MoTe₄W (C2/m) was studied in PET-OMat-S+D3(BJ) (machine-learned potential), where its bulk modulus equals 52 GPa. In₄SSe₃ (P3m1) was studied in PET-OMat-S+D3(BJ) (machine-learned potential), where its bulk modulus equals 27 GPa. Within PBE, Hg₄Se₃Te (P4̄3m) is found to have a bulk modulus of 40 GPa. C₂GeSi₂Sn (Imm2) was studied in PET-OMat-S (machine-learned potential), where its bulk modulus equals 92 GPa. Mg3ZnSi4N8 (P1) was studied in PET-OMat-S (machine-learned potential), where its bulk modulus equals 171 GPa. Cu4Al3 (R-3m) was studied in EAM (force field), where its bulk modulus equals 84 GPa. Cd₄O₈SiSn (F4̄3m) was studied in PBEsol, where its bulk modulus equals 149 GPa. Within SevenNet-0 (machine-learned potential), RuFe2 (Fmmm) is found to have a bulk modulus of 227 GPa. Within SevenNet-l3i5 (machine-learned potential), Ba3Sr3GaBiO2 (P-4m2) is found to have a bulk modulus of 29 GPa. Nb₃Ru₄Ta (Cmmm) was studied in PET-MAD-S 1.6 (machine-learned potential), where its bulk modulus equals 205 GPa. Within PET-OMAD-S (machine-learned potential), TiVGeSi3 (C2) is found to have a bulk modulus of 148 GPa. Si7Ge (P-43m) was studied in PET-OMat-S (machine-learned potential), where its bulk modulus equals 84 GPa. Within PET-OMat-S (machine-learned potential), InMgNi₂Zr (Cmmm) is found to have a bulk modulus of 99 GPa. Within PET-MAD-S 1.6 (machine-learned potential), NbP₄Ta (Cm) is found to have a bulk modulus of 139 GPa. Within PET-OMAD-S+D3(BJ) (machine-learned potential), CsRbAgSbCl6 (F-43m) is found to have a bulk modulus of 33 GPa. Ni2GeSi (P21/m) was studied in PET-OMat-S (machine-learned potential), where its bulk modulus equals 146 GPa. Cd₄STe₃ (P4̄3m) was studied in PBEsol, where its bulk modulus equals 46 GPa. cubic perovskite CaO₃Ti was studied in PBEsol+U, where its bulk modulus equals 180 GPa. As measured, CaO3Ti (perovskite, Pnma) has a bulk modulus of 177 GPa (adiabatic aggregate value). BaCa₄F₁₂Sr (C2/m) was studied in PET-MAD-S 1.6+D3(BJ) (machine-learned potential), where its bulk modulus equals 80 GPa. SrPtZnGa (R3m) was studied in PET-OMat-S (machine-learned potential), where its bulk modulus equals 61 GPa. Within PBE+D3(BJ), NaAg3Li4S4 (P-43m) is found to have a bulk modulus of 54 GPa. Within PET-OMat-S (machine-learned potential), CHf₃N₂ (P3̄m1) is found to have a bulk modulus of 244 GPa. Within MACE-MPA-0 (machine-learned potential), Cr3Mo (Fm-3m) is found to have a bulk modulus of 258 GPa. Within MACE-MPA-0 (machine-learned potential), Ge₂O₁₂SiSn₃ (P2) is found to have a bulk modulus of 23 GPa. Within PET-OMat-S (machine-learned potential), Nb5TeSeS2 (Cm) is found to have a bulk modulus of 110 GPa. HfNbO₆Sr₂ (P2₁/c) was studied in SevenNet-0 (machine-learned potential), where its bulk modulus equals 151 GPa. Cd2TiSnO6 (R3) was studied in PBEsol, where its bulk modulus equals 153 GPa. Al (Fm-3m) was studied in MACE-MPA-0 (machine-learned potential), where its bulk modulus equals 82 GPa. Experimentally, Al (Fm-3m) has a bulk modulus of 75.2 GPa (isothermal). ScBSe3 (I-4m2) was studied in LDA, where its bulk modulus equals 90 GPa. Within Stillinger-Weber (force field), Cd₄S₆SeTeZn₄ (Fmm2) is found to have a bulk modulus of 69 GPa. Within PBEsol, Hf2PtNiGe2 (R3m) is found to have a bulk modulus of 157 GPa. Al₃AsInSb₃ (R3m) was studied in PET-OMat-S+D3(BJ) (machine-learned potential), where its bulk modulus equals 52 GPa.